intermediate in the gas-phase ligand-exchange reaction CoCl2 + SiH2Cl2 → CoHCl + SiHCl3, quartet, with both the old and the new bonds, off the path
functional: PBE0-D3(BJ)//ωB97X-D3(BJ)
remark: not checked against measurements
298 K enthalpy referenced to the isolated reactants: 26.8 kJ mol⁻¹

an O vacancy near the interface of Al2O3 on In0.5Ga0.5As(110), 0.8 Å into the amorphous Al2O3 from interface 2, the lower (110) face of In0.5Ga0.5As against Al2O3, at a site bonded to 2 Al + 1 Ga, Fermi level at the VBM of In0.5Ga0.5As, against O2 molecules
functional: r²SCAN
remark: one site in one model; not converged with the cell's size; not checked against measurements
formation energy (q = -2): 7.39 eV

monoclinic zirconium(IV) oxide, complex of germanium incorporated on the zirconium sublattice and titanium incorporated on the zirconium sublattice, charge +1, spin 1/2, about C1 symmetry, nucleus: O with 1 Ti at 1.91 Å and 2 Zr at 2.11 to 2.14 Å, 2.57 Å from the atom with the most spin
functional: PBEsol on HSE06 geometries
remark: a lower, rearranged state exists
¹⁷O hyperfine coupling (A_xx + A_yy + A_zz)/3: -2.97 MHz
axial component of the ¹⁷O hyperfine tensor, (A∥ − A_iso)/2: -4.09 MHz
¹⁷O quadrupole coupling constant: -1.24 MHz
Voronoi spin population of the atom: 0.024 electrons

NiSi (Pnma), randomly placed Mo atoms on Ni sites, 3.1 per 100 lattice sites, or 6% of the Ni sites
functional: PBEsol
remark: a cell changed shape, which a film might not allow
ρ: 6.14 g/cm³
relative volume difference from the pristine crystal with the same number of sites (uncertain by 0.5 percentage points or more): 1.8 %

cubic diamond (carbon), complex of substitutional aluminum and a native carbon interstitial, charge -2, spin 1/2, about Cs symmetry, nucleus: C with 4 C at 1.39 to 1.55 Å, 1.39 Å from the atom with the most spin
functional: r2SCAN on HSE06 geometries
remark: in a test radical the isotropic part was over 25% off the all-electron value
isotropic ¹³C hyperfine coupling constant: -23.0 MHz
dipolar part of the ¹³C hyperfine interaction, (A∥ − A_iso)/2: -1.56 MHz

tetragonal moly disilicide (MoSi2) (I4/mmm), cleavage through a sheet of Sc on Mo sites in the (001) plane, C11b structure, 2.44 Sc per nm² or 1 per 4 primitive cells of the plane, neutral cell, cut between atomic planes 1.33 Å apart, with Si outermost on both sides
functional: PBEsol on rescaled r2SCAN geometries
remark: not checked against measurements
change in rigid work of separation per Sc atom relative to the pure crystal: -1.04 eV
maximum traction under rigid separation (estimated at the r2SCAN peak-traction opening): 33.2 GPa
relative change in peak traction compared with the pure crystal, estimated at the r2SCAN peak opening: -7.5 %

clean (001)-oriented monoclinic HfO2 surface, intact adsorbed Hf(NMe2)4, coverage 0.95 per nm²
functional: r2SCAN on r2SCAN+rVV10 geometries
remark: the surface is metastable, as it has a lower form; partly dissociated, with a bond stretched by over 18%; includes a rearrangement of the slab
change in the vacuum energy level from the adsorbate-free to the adsorbate-covered surface: -0.67 eV

rutile (titanium(IV) oxide), gold incorporated on the titanium sublattice, net spin 1 μB at charge -2 and 0 μB at charge -3, in a metastable form at charge -2
functional: HSE06
remark: depends on the cell's size; the host also self-traps holes; a lower state was found; such values missed their lab check
PL FWHM (0 K, hole capture, initial charge -3): 0.42 eV

a shorted capacitor of polar (Pca21) Hf0.5Zr0.5O2 (001) between O-ended RuO2(100) electrodes, 8 cation planes thick, ordered alloy, rutile RuO2 strained to fit the film, abrupt single-domain model, polarization counted from cubic fluorite, with 1/2 O removed and 1/2 N added for each outermost cation at its top interface, polarized toward the top interface, at the interface that the polarization points away from
functional: r2SCAN+rVV10
remark: not checked against measurements; an electrode reconstructed; the film became distorted at an interface; the film reconstructed here
interfacial Zr–O contact density (Zr in the film, O in the electrode): 5.0 per nm²
minimum distance between Zr in the film and O in the electrode: 2.12 Å
avg. contact length, film Zr to electrode O: 2.32 Å
interfacial Zr–Ru contact density (Zr in the film, Ru in the electrode): 7.6 per nm²
minimum distance between Zr in the film and Ru in the electrode: 2.92 Å
avg. contact length, film Zr to electrode Ru: 3.36 Å

Ru(10-10) with a terrace Cl coverage of 1.1 nm⁻², etch step *RuOCl2 + *Cl → RuOCl3(g) (the Ru is an adatom, and takes Cl from the terrace), 0.92 nm² cell
functional: transition-state theory on r2SCAN+rVV10
remark: not checked against measurements; r2SCAN+rVV10's magnetism here may be an artefact; the products lie above the transition state
log10 of the barrier-crossing rate constant in s⁻¹ at 25 °C: 3.2
log10 of the barrier-crossing rate constant in s⁻¹ at 250 °C: 7.3
log10 of the barrier-crossing rate constant in s⁻¹ at 600 °C: 9.5

entrance-channel complex of the gas-phase Ta(CH3O)(CH3)2Cl2 + CH3OH → Ta(CH3O)2(CH3)Cl2 + CH4 protolysis, singlet
functional: PW6B95-D3(BJ)//ωB97X-D3(BJ)
remark: not checked against measurements
298 K enthalpy referenced to the isolated reactants: -30.6 kJ mol⁻¹

aqueous-phase scission of the silicon–oxygen bond in Si(OH)F2-OSiH3 (a molecular model for SiO2) by HF, 4 further explicit waters, etchant at 1 mol/L, an alternative to the lowest path found, associative path
functional: ωB97M-V/SMD//B3LYP-D4
remark: this method missed its lab check
Gibbs free energy of activation ΔG‡ at 25 °C for the greatest climb from the reactants or any previously reached minimum: 37.6 kJ mol⁻¹

single nickel adatom at the B-type step edge, with its triangular microfacet, on zirconium (0001)
functional: transition-state theory on r2SCAN+rVV10 with PBEsol's prefactor
remark: this method missed its lab check on barriers; the adatom is metastable, as it's lower once it enters or rearranges the surface; the slab's magnetism may be an artefact
per-path rate constant for hopping along the foot of the step at 25 °C: 1.8e+10 s⁻¹
per-path rate constant for hopping along the foot of the step at 100 °C: 4.6e+10 s⁻¹

amorphous gallium zinc oxide with an atomic Ga:Zn ratio of 1:1, H atom (neighbours Zn at 1.68 Å (which has 3 O), Zn at 1.72 Å (3 O); nearest O at 2.60 and 2.82 Å) at an O vacancy holding one H (charge 0; as H on metal; the missing O was bonded to 1 Ga and 3 Zn; nearest metals Zn at 1.9 Å, Zn at 2.1 Å, Ga at 2.1 Å, Zn at 3.0 Å and Ga at 3.3 Å)
functional: r²SCAN
remark: a learned potential made the glass; the structure isn't a minimum in HSE06; it may ionize in a larger cell; this form is never the stable one in HSE06
s contribution to the local spin moment in the PAW sphere: 0.004 electrons

InGaZnO4 (amorphous, surface OH: 6.9 nm⁻²), band of the O-H stretch of hydrogen-bonded OH bonded to Ga and In (the higher in wavenumber of 2 such; one mode per cell) at the reacting site after the step O-H* + WF6 → O-WF5* + HF, 1.2 nm² cell
functional: r2SCAN+rVV10
remark: such values missed their lab check in r2SCAN+rVV10; one small patch, and a learned potential made the glass; the product may have lower forms
ω_harm: 3637 1/cm
harmonic band position after H → D exchange: 2649 1/cm

orthorhombic zirconium disilicide (ZrSi2) (Cmcm), yttrium incorporated on the zirconium sublattice, rich limits set by the pure elements or spontaneous vacancies, ignoring other compounds
functional: RPBE on r2SCAN geometries
remark: not checked against measurements
defect formation energy of dissolved Y, Zr-rich chemical potentials, bulk Y reference: 0.26 eV
defect formation energy of dissolved Y, Si-rich chemical potentials, bulk Y reference: -1.40 eV